Calculations on intermetallic CaMn$_{2}$Al$_{10}$ [Cmcm] with r2SCAN yield a largest spin moment within a sphere of 2.59 μB and a best other order less best altermagnet of -66 meV per magnetic atom. Calculations on MnRh4Zn2Ge [P4/mmm] with r2SCAN (remark: metallic, and in good metals electrons carry most of the heat) yield a bulk over shear modulus of 2.30, a longitudinal sound speed of 5.50 km/s, a transverse sound speed of 2.89 km/s, a mean sound speed of 3.23 km/s, a Debye temperature of 404 K and a minimum lattice thermal conductivity of 1.1 W/(m K).